Simulation summary

* boron nitride (space group F-43m), (H_i + C_B) complex, charge +1, spin 1/2, about C3v symmetry, nucleus: B with 4 N at 1.53 to 1.57 Å, 3.0 Å from the atom with the most spin, mean of 3 alike: PBEsol on HSE06 geometries ¹¹B Fermi contact term A_iso -4.62 MHz, ¹¹B anisotropic hyperfine constant b (A∥ = a + 2b) 1.16 MHz, e²qQ/h for ¹¹B -0.34 MHz, net unpaired spin inside the atomic Voronoi polyhedron 0.001 electrons